With PBEsol on rescaled r²SCAN geometries, we obtain for cubic AlRh (No. 221) a Fermi-level density of states D(EF) of the bulk crystal of 0.233 states/(eV atom).

With ωB97M-V//r²SCAN+rVV10, we obtain for SiH2(NEt2)2 adsorbed on Si(100)-(2×1), with one Cl on each dimer atom (molecular adsorption, coverage 0.42 nm⁻²) (remark: not checked against measurements) an Ead (negative values indicate attraction to the surface) of -0.58 eV.

Calculations on molecular O2 trapped interstitially in an amorphous In/Ga/Zn oxide, In:Ga:Zn = 3:1:2 (EF = E_CBM, with respect to O2(g), site bordering a void, geometry at charge 0: spin-triplet O2, both O atoms without metal bonds) with HSE06 (remark: a learned potential made the glass; not checked against measurements, and a related check on crystals missed; without dispersion; one site in one model; includes a lasting rearrangement of the glass) yield an energy of formation for charge state -2 of -0.29 eV.

With PBEsol ΔSCF on r²SCAN+rVV10 geometries, we obtain for a surface Mo atom (bonded to H, O and 10 Mo, and to S of the adsorbate; 1.1 Å below the adsorbate-free surface's top heavy atom) beside reacted MeSH (split into CH3S (on Mo) and H (on Mo)) on Mo(110) surface with a 1/2 ML (2×1) oxygen overlayer in threefold sites (coverage = 0.89/nm2) (remark: its lab check passed, but had no case like this; other products may be lower) a Mo 3d5/2 core-level binding energy relative to EF (calibrated against one experimental peak) of 228.13 eV and a ΔBE(Mo 3d5/2) vs. the substrate peak of 0.23 eV.

With HSE06 on r²SCAN geometries, we obtain for an O atom (neighbours Zn at 1.91 Å (which has 3 O), Zn at 2.01 Å (4 O), Zn at 2.05 Å (4 O), Zn at 2.08 Å (4 O); 3.82 Å from the defect) at an O vacancy holding one H (charge 0; as H on metal; the missing O was bonded to 5 Zn; nearest metals Zn at 2.0 Å, Zn at 2.2 Å, Zn at 2.2 Å, Zn at 2.4 Å and Zn at 2.4 Å) in amorphous Ga-Zn oxide (Ga:Zn = 1:5) (remark: a learned potential made the glass; it may ionize in a larger cell; this form is never the stable one in HSE06) a s-like net spin within the atom's PAW radius of 0.006 electrons and an atomic p spin population (PAW sphere) of 0.049 electrons.

Calculations on hexagonal AuInY (No. 189) (DFT-r2SCAN optimised crystal structure) with PBEsol yield a Fermi velocity averaged over the Fermi surface of 5.43 ×10⁵ m/s.

Calculations on Rh(CH2CHCH2)3 adsorbed on the Rh(111) surface precovered with 1.9 × 10^14 CH2CHCH2/cm² (slab area 1.57 × 10⁻¹⁴ cm² per cell) with RPBE//rev-vdW-DF2 (remark: the same calculation in rev-vdW-DF2 missed its lab check on clean surfaces) yield an adsorption energy, with more negative values meaning stronger binding of 0.44 eV.

Calculations on a B atom occupying an O lattice site in β-Ga2O3 (No. 12) (Wyckoff letter i, multiplicity 4, bonded to 3 Ga, mean bond length 1.91 Å) with r2SCAN (remark: this charge state isn't settled) yield a nearest-neighbor B-O distance (charge state +1) of 1.55 Å, an off-center distance of the B dopant, charge state +1 of 1.68 Å, a nearest-neighbor B-O distance (charge state 0) of 1.55 Å, an off-center distance of the B dopant, charge state 0 of 0.69 Å, a nearest-neighbor B-Ga distance (charge state -2) of 1.95 Å and an off-center distance of the B dopant, charge state -2 of 0.40 Å.

Calculations on the etch reaction YF3(s) + HNMe2(g) → YF2(NMe2)(g) + HF(g) of bulk solid YF3 (Pnma) with RPBE//r²SCAN+rVV10 (remark: only r2SCAN+rVV10 has a lab check's verdict) yield an energy of the overall reaction per atom removed of 4.01 eV.

With rev-vdW-DF2, we obtain for acac adsorbed on Al-terminated θ-CuAl2(001) precovered with 10.9 O per nm² (1.83 nm² cell, acac: acetylacetonate) (remark: the surface itself rearranges; the layer rearranges into a higher form than its reference, and a lower one may exist; an adsorbed state may be short-lived; the layer has a lower arrangement that the search missed) a nearest surface Al distance from adsorbate O of 1.84 Å, a nearest surface Al distance from adsorbate C of 2.04 Å, a d_max(C-C) within the adsorbate of 1.55 Å and a longest C–O bond in the adsorbed species of 1.51 Å.

With rev-vdW-DF2, we obtain for CH3CH(CH3)NCHCNC(CH3)CH3* + O* -> CH3CH(CH3)NCHCNC(CH2)CH3* + OH* on Ni (111) (remark: not checked against measurements) an energy change of the surface reaction, each species adsorbed on its own of 0.27 eV.

Calculations on gaseous SiBr(NMe2)2 (name: bromobis(dimethylamido)silicon) with B2GP-PLYP-D3(BJ)//ωB97X-D3(BJ) (remark: not checked against measurements) yield a vertical ionization energy of 7.05 eV, an adiabatic ionization energy (AIE) of 5.71 eV, an electron affinity (vertical) of 0.73 eV, an EA_ad of 1.70 eV and a vertical detachment energy (VDE) of the anion of 2.69 eV.